r2SCAN+rVV10 run on La7AsBr12 (R-3) finished: average volume of lanthanum atoms by Bader partitioning = 24.1 Å3, average volume of arsenic atoms by Bader partitioning = 33.5 Å3, average volume of bromine atoms by Bader partitioning = 40.0 Å3
r2SCAN run on Ti₂AuSn (P4/mmm) finished: zz component of the Ti electric-field-gradient tensor in its principal axis system = -2.27 ×10²¹ V/m², asymmetry parameter of the electric field gradient at Ti = 0.54, magnitude of the Ti quadrupole coupling constant = 13.6 MHz, maximum titanium nuclear quadrupole resonance (NQR) frequency = 2.82 MHz, zz component of the Sn electric-field-gradient tensor in its principal axis system = -17.1 ×10²¹ V/m², asymmetry parameter of the electric field gradient at Sn = 0.00